Calculated properties

With PBEsol, we obtain for a (010)-oriented surface of BiMnSe₃ (P2₁/m) (film 3.6 angstroms in thickness) a largest spin moment on one atom of 3.432 μB.

With r2SCAN, we obtain for SrCaPt₂Al₆ (Amm2) a density of states within about 0.4 eV of the Fermi level of 0.418 states/eV per atom, a shear modulus (Hill average) of 37.98 GPa, a Young's modulus (Hill average) of 98.92 GPa, an energy of mixing from SrPtAl3 and CaPtAl3 in the I4mm structure of 2.601 meV/atom, a Poisson's ratio (Hill average) of 0.302 and a longitudinal speed of sound in a polycrystal of 4.899 km/s.

With HSE12s, we obtain for gold incorporated on the niobium sublattice in MAX-phase Nb₂GaC (with 25% gold) a density of states within about 0.4 eV of the Fermi level of 0.359 states/eV per atom.

With SOGGA, we obtain for gallium incorporated on the boron sublattice in TiCuB (Cmcm) (1/10 substitution) a density of states within about 0.4 eV of the Fermi level of 0.342 states/eV per atom.

With PBEsol, we obtain for a (110)-oriented surface of CsCl-type ThSb (film 16.2 angstroms in thickness) a computed band gap of 0.00 eV.

With LDA (VWN), we obtain for LaAu2ZnGa2 (P-3m1) a density of states within about 0.2 eV of the Fermi level of 0.477 states/eV per atom.

Calculations on manganese incorporated on the indium sublattice in thortveitite-type In₂Si₂O₇ (1/6 substitution) with PBEsol yield a net spin moment of the cell of 4 μB and a largest spin moment on one atom of 3.373 μB.

Calculations on NiCuTe (P4/nmm) with PBEsol+DMFT yield a largest lasting moment of a d shell in the paramagnet of 0.068 μB, a largest instantaneous moment of a d shell of 0.933 μB and a mass enhancement of the quasiparticles of 1.246.

With r2SCAN, we obtain for bismuth incorporated on the titanium sublattice in Ag₄TiTe₄ (I-42m) (1/4 substitution) a substitution energy of 3.25 eV.

With HSE06, we obtain for a neutral Cd vacancy in cubic CdO2 (Pa-3) (24-atom cell) a computed widest gap near the Fermi level of 3.189 eV and a computed gap between filled and empty levels of 0.000 eV.

Calculations on the (11-20) surface of KCdBiCl6 (P312) (6.9 Å film) with PBEsol yield a computed band gap of 3.64 eV.

Calculations on the (110) surface of TiNi2Sn (Fm-3m) (6.4 Å film) with HSE06 yield a work function of 4.37 eV.

Calculations on a neutral gold-site vacancy (next to 8 Au, 2 Hf and 4 Zr) in HfZrAu₂ (P4mm) (32-atom supercell, elemental reference states) with PBEsol yield a formation energy of 2.09 eV.

With PBEsol, we obtain for a (10-10) film of BaCa3Pd (about 14 Å thick (on the ordered crystal's own axes), with Eu for the outermost Ba) a work function of 2.78 eV.

Calculations on a neutral silver-site vacancy (5-fold site) in Ag₃MnP₂O₈ (P-1) (periodic cell with 42 atoms) with PBEsol yield a net spin moment of the cell of 11 μB and a largest spin moment on one atom of 3.313 μB.

With LDA, we obtain for a 2D sheet of BiNO₄ (Aem2) (thickness of 2 layers) an ionization potential of 8.30 eV.

Calculations on a neutral tellurium-site vacancy (site 2 of 2) in Y₆Si₂AsTe₃ (P-1) (36-atom supercell, elemental reference states) with r2SCAN+D3(BJ)+SOC (remark: doubtful: it includes the strain energy of another functional's geometry) yield a formation energy of 4.47 eV.

With PBEsol, we obtain for a neutral Ni vacancy (next to 12 Ni) in CrNi3 (P4/mmm) (36-atom cell) a density of states within about 0.4 eV of the Fermi level of 1.490 states/eV per atom.

With PET-OMat-S (machine-learned potential), we obtain for Au₄In₂SnSb (Pmm2) a volume of 22.5 Å³ per atom.

Calculations on a neutral Al-on-Y antisite in Y3IrPd2Al3 (P31m) (27-atom cell, from the pure elements) with PBEsol yield a formation energy of 0.97 eV.

Calculations on PdAuIn₂ (P4/mmm) with BEEF-vdW yield a density of states within about 0.2 eV of the Fermi level of 0.261 states/eV per atom and a mean Fermi velocity of 9.705 10⁵ m/s.

Calculations on CrRh₅ (Amm2) with SevenNet-0 (machine-learned potential) yield a volume of 14.0 Å³ per atom.

Calculations on Au substituting for Mn in MnFe3Se4 (P-42m) (1 in 4) with rev-vdW-DF2 yield a density of states within about 0.4 eV of the Fermi level of 0.947 states/eV per atom, a spin polarisation near the Fermi level of -28.08 %, a net spin moment of the cell of 4.069 μB and a largest spin moment on one atom of 2.458 μB.

Calculations on a neutral Zn vacancy (site 1 of 2) in MgCdZn2O4 (I-4) (32-atom cell, from the pure elements) with HSE06 yield a formation energy of 6.33 eV.